Computed values

crystal  case  functional  remark  result
the reaction Mo(N(CH3)2)2* + O* → Mo(CH3NCH2)(N(CH3)2)* + OH* on Mo(110)  -  harmonic transition-state theory on RPBE//rev-vdW-DF2  -  log10 of the forward rate constant in site⁻¹ s⁻¹ at 200 °C and unit coverages -4.4; log10 of the forward rate constant in site⁻¹ s⁻¹ at 300 °C and unit coverages -1.4; log10 of the forward rate constant in site⁻¹ s⁻¹ at 400 °C and unit coverages 0.7; 300 °C reverse rate constant per site at unit coverages, log10(k/s⁻¹) 3.4
reaction Ru(cymene)* → Ru* + cymene* on Ru(10-11)  cymene: p-cymene  harmonic transition-state theory on optB88-vdW//rev-vdW-DF2  the same calculation in rev-vdW-DF2 missed its lab check on barriers; the path may rise further; only an estimate, as no saddle converged  log10 of the rate constant of the forward reaction in s⁻¹ at 200 °C 1.9; log10 of the rate constant of the forward reaction in s⁻¹ at 300 °C 3.9; log10 of the rate constant of the forward reaction in s⁻¹ at 400 °C 5.3; 300 °C reverse rate constant per site at unit coverages, log10(k/s⁻¹) 2.2